ordered Ge0.5Si0.5O2 in P-421m, (100) surface plane, thickness t = 6.5 Å by PBE -> EA 5.5 eV